Calculated properties

- Au (Fm-3m): r2SCAN Im ε_inter at ħω = 2 eV 0.46
- Sr-In compound Sr5In3 (I4/mcm): r2SCAN Im ε_inter at ħω = 0.5 eV 50, Im ε_inter at ħω = 0.75 eV 27, Im ε_inter at ħω = 1 eV 14, Im ε_inter at ħω = 1.25 eV 16, Im ε_inter at ħω = 1.5 eV 18, Im ε_inter at ħω = 2 eV 17
- Ce-Cu-Al compound CeCu2Al5 (Immm): r2SCAN Im ε_inter at ħω = 0.5 eV 59, Im ε_inter at ħω = 0.75 eV 49, Im ε_inter at ħω = 1 eV 39, Im ε_inter at ħω = 1.25 eV 33, Im ε_inter at ħω = 1.5 eV 30, Im ε_inter at ħω = 2 eV 33
- CeSnOS2 (P4/nmm): r2SCAN Im ε_inter at ħω = 0.5 eV 19, Im ε_inter at ħω = 0.75 eV 3.8, Im ε_inter at ħω = 1 eV 1.7, Im ε_inter at ħω = 1.25 eV 1.8, Im ε_inter at ħω = 1.5 eV 1.9, Im ε_inter at ħω = 2 eV 2.6
- uranium manganese silicide UMn2Si2 (I4/mmm): r2SCAN Im ε_inter at ħω = 3 eV 13, Im ε_inter at ħω = 5 eV 9.0
- Yb2Se3 (Fddd): r²SCAN+rVV10 Im ε_inter at ħω = 2 eV 1.4